DFT results

1. orthorhombic RuB2, Sb-on-Ru substitution, 25% Sb-doped: mTASK density of states within about 0.4 eV of the Fermi energy 0.276 states/eV per atom
2. Mg2Y3Au2AgIn in Cm, Pt-on-Au substitution, substitution level 1/6: r2SCAN unit-cell edge length a 7.677 Å, lattice constant b 13.15 Å, unit cell dimension c 4.045 Å, doped-site bond distance d_avg, averaged over the 9 nearest neighbours 2.967 Å, relative change in volume per atom -0.627 %
3. BaMgF4 (010) surface in Cmcm, 7.2 Å thick film: LDA (remark: doubtful: it includes the strain energy of another functional's geometry) surface energy per unit area 0.37 J m-2
4. RbMgAgTe2, (100) slab, around 9 angstroms thick, outermost tellurium swapped out for selenium: r2SCAN E_vac − E_VBM 4.14 eV